DFT results

At the r²SCAN level, a Zn atom (neighbours O at 1.87, 1.91, 2.03 and 2.05 Å; nearest metal Zn at 2.72 Å; 6.49 Å from the defect) at an O vacancy holding one H (charge 0; as H on metal; the missing O was bonded to 2 Ga and 1 Zn; nearest metals Ga at 1.8 Å, Ga at 1.9 Å, Zn at 3.3 Å, Ga at 3.3 Å and Ga at 3.3 Å) in amorphous oxide of Ga and Zn in the atomic ratio 2:1 (remark: not checked against measurements; a learned potential made the glass; the structure isn't a minimum in HSE06; it may ionize in a larger cell; the isotropic part lacks core polarization; this form is never the stable one in HSE06) shows an isotropic ⁶⁷Zn hyperfine coupling constant of 16.2 MHz, a ⁶⁷Zn HFC tensor principal value of least magnitude of 15.3 MHz, a principal ⁶⁷Zn hyperfine coupling constant of intermediate magnitude of 15.8 MHz and a principal ⁶⁷Zn hyperfine coupling constant of largest magnitude of 17.3 MHz.
At the HSE06 on r²SCAN geometries level, a Zn atom (neighbours O at 1.86, 1.88 and 2.00 Å; nearest metal In at 2.82 Å; 4.59 Å from the defect) at an O vacancy holding one H (charge 0; as H on metal; the missing O was bonded to 1 In and 2 Ga; nearest metals Ga at 1.7 Å, Ga at 1.7 Å, Zn at 2.9 Å, In at 3.4 Å and Zn at 3.5 Å) in amorphous InGaZnO4 (cooled at 270 K/ps) (remark: not checked against measurements; a learned potential made the glass; the isotropic part lacks core polarization; this form is never the stable one in HSE06) shows an isotropic ⁶⁷Zn hyperfine coupling constant of 95.0 MHz, a ⁶⁷Zn HFC tensor principal value of least magnitude of 83.0 MHz, a principal ⁶⁷Zn hyperfine coupling constant of intermediate magnitude of 87.0 MHz and a principal ⁶⁷Zn hyperfine coupling constant of largest magnitude of 114 MHz.